Simulation summary

We ran r²SCAN on the As-Be pair (As_Ga–Be_Ga) in zinc-blende gallium arsenide (space group #216) (charge 0, Cs symmetry, local vibrational mode: the highest of 3) and found that its kinetic energy distribution (KED) fraction for the Be atom in the defect is 0.93, its fractional contribution to the mode's kinetic energy from the larger contributor of 2 arsenic atoms 2.28 Å from the defect's beryllium is 0.03, its proportion of the vibrational mode's kinetic energy carried by an As neighbour 2.28 Å away from the Be of the defect (lesser share of 2 such neighbours) is 0.03 and its vibration angle of the defect's Be atom from a ⟨110⟩ direction is 0 degrees. We ran r2SCAN+rVV10 on one Mg atom adsorbed on the (111) face of TiN terminated by NH in place of every atom of the next N plane (remark: an idealized termination) and found that its shortest distance to an N atom at the transition state of the lowest-barrier hop is 2.08 Å, its zTS − z_top(clean) for the lowest-barrier hop is 0.49 Å, its Bader charge in the transition state (TS) of the easiest hop is 0.98 e and its abs(μ_spin) on the adatom (Hirshfeld, easiest-hop saddle) is 0.69 Bohr magnetons. We ran HSE06-D3(BJ)//r2SCAN+rVV10 on the reaction TiCl4 → TiCl3* + Cl* (dissociative adsorption) on bare GaN(10-10) (lateral cell size 0.99 nm²) (remark: not checked against measurements; other bonds change too) and found that its reaction energy ΔE (separated reactants → product) is -3.82 eV. We ran rev-vdW-DF2 on Ru(C2H5)Cp(CO)2 adsorbed on Ru(10-15) precovered with 4.1 C2H5 per nm² (lateral cell area: 1.69 nm²) and found that its q_Bader(ads) is -0.98 e, its Δφ on adsorption is -0.31 eV and its highest harmonic wavenumber of the adsorbate is 3162 cm⁻¹. We ran DD-PBE0 on r2SCAN+rVV10 geometries on a (001) superlattice of perovskite SrTiO3 and CaTiO3 (3 and 1 cation planes in turn, stress-free, space group Pmc21) (remark: not checked against measurements) and found that its computed band gap Eg is 3.47 eV. We ran optB88-vdW//rev-vdW-DF2 on the reaction SiH3N(CH3)2* → N(CH3)2* + SiH3* on Si-terminated NbSi2(10-12) precovered with 7.8 CH3 per nm² (1.53 nm² cell) (remark: the same calculation in rev-vdW-DF2 missed its lab check on clean surfaces' barriers; the saddle has no imaginary mode on a rigid slab; the surface itself rearranges; the layer rearranges into a higher form than its reference, and a lower one may exist; may include a further rebuilding of the surface) and found that its transition-state energy relative to the gas-phase reactant is 1.14 eV. We ran HSE06 on interstitial H in amorphous Sn-Zn oxide (Sn:Zn = 1:1) (mean over 7 sites with 1 Sn + 2 Zn around the hydroxyl's O) (remark: a learned potential made the glass; not checked against measurements) and found that its smallest single-jump barrier for the proton to move to another O, charge +1 is 0.64 eV. We ran r²SCAN on an extra F atom in amorphous W64B20N16 (in one cell, at the most stable site, with nearby atoms W 2.12, W 2.25, W 2.39 Å away) (remark: a most stable site has a host atom moved to another place, and a lower one may have been missed; a learned potential made the glass) and found that its fluorine vibrational wavenumber in the fixed host (lowest of three modes) is 225 cm⁻¹, its F vibrational frequency (host atoms fixed, middle of three modes) is 244 cm⁻¹ and its highest of the three normal-mode frequencies of fluorine in a rigid host is 409 cm⁻¹.